Computed values

With LAK on r2SCAN geometries, we obtain for an O atom (bonded to 2 In and 2 Ga at 1.86 to 2.47 Å) in amorphous In-Ga-Zn oxide (In:Ga:Zn = 2:3:1) (defect-free, quenched sample 8) (remark: such values missed their lab check; a learned potential made the glass) a ¹⁷O quadrupole coupling constant (C_Q) of -2.94 MHz.

Calculations on an O atom (bonded to 3 Ga; 3.85 Å from the defect) at interstitial H (charge +1; as a hydroxyl; nearest metals Ga at 2.4 Å, Zn at 2.6 Å, Ga at 2.6 Å, Zn at 3.1 Å and Ga at 3.1 Å) in amorphous gallium zinc oxide with an atomic Ga:Zn ratio of 5:1 with LAK on r2SCAN geometries (remark: such values missed their lab check; a learned potential made the glass; includes a lasting rearrangement of the glass) yield a ¹⁷O quadrupole coupling constant (C_Q) of 4.87 MHz.